With PBEsol on r²SCAN geometries, we obtain for P on W's site in amorphous W64B20N16 (mean over sites) (remark: not checked against measurements; a learned potential made the glass; some hops don't start from their lowest state; some hops differ from the host atom's; only 2 sites gave a value; sites were chosen for an easy hop of the host's atom) a binding energy to a neighbouring W vacancy (positive if they attract) of -0.08 eV and an activation energy of the vacancy hop relative to W's own (barrier difference less binding) of -0.51 eV. Calculations on Bi on W's site in amorphous WSi2 (mean over sites) with r2SCAN (remark: not checked against measurements; a learned potential made the glass; some hops don't start from their lowest state; some hops differ from the host atom's; sites were chosen for an easy hop of the host's atom) yield a binding energy to a neighbouring W vacancy (positive if they attract) of 1.19 eV. Calculations on Si substituting for W in amorphous WN (mean over sites) with r2SCAN (remark: not checked against measurements; a learned potential made the glass; only 1 site gave a value; sites were chosen for an easy hop of the host's atom) yield a binding energy to a neighbouring W vacancy (positive if they attract) of -0.37 eV and an activation energy of the vacancy hop relative to W's own (barrier difference less binding) of -1.02 eV. With PBEsol on r²SCAN geometries, we obtain for Na on W's site in amorphous W50Si20N30 (mean over sites) (remark: not checked against measurements; a learned potential made the glass; some hops differ from the host atom's; only 2 sites gave a value; sites were chosen for an easy hop of the host's atom) a binding energy to a neighbouring W vacancy (positive if they attract) of 0.44 eV. Calculations on Pt substituting for W in amorphous W2C (mean over sites) with RPBE on r²SCAN geometries (remark: not checked against measurements; a learned potential made the glass; only 1 site gave a value; sites were chosen for an easy hop of the host's atom) yield a binding energy to a neighbouring W vacancy (positive if they attract) of -0.73 eV, a barrier to hop into a neighbouring W vacancy of 1.03 eV and an activation energy of the vacancy hop relative to W's own (barrier difference less binding) of 0.79 eV. Calculations on Ge on W's site in amorphous W64B20N16 (mean over sites) with r2SCAN (remark: not checked against measurements; a learned potential made the glass; only 2 sites gave a value; sites were chosen for an easy hop of the host's atom) yield a binding energy to a neighbouring W vacancy (positive if they attract) of 0.31 eV, a barrier to hop into a neighbouring W vacancy of 0.32 eV and an activation energy of the vacancy hop relative to W's own (barrier difference less binding) of -0.88 eV. Calculations on Nb substituting for W in amorphous WSi2 (mean over sites) with RPBE on r²SCAN geometries (remark: not checked against measurements; a learned potential made the glass; sites were chosen for an easy hop of the host's atom) yield a binding energy to a neighbouring W vacancy (positive if they attract) of -0.08 eV, a barrier to hop into a neighbouring W vacancy of 1.60 eV and an activation energy of the vacancy hop relative to W's own (barrier difference less binding) of -0.56 eV. Calculations on Ge substituting for W in amorphous W36Si14N50 (mean over sites) with PBEsol on r²SCAN geometries (remark: not checked against measurements; a learned potential made the glass; only 1 site gave a value; sites were chosen for an easy hop of the host's atom) yield a binding energy to a neighbouring W vacancy (positive if they attract) of 0.65 eV.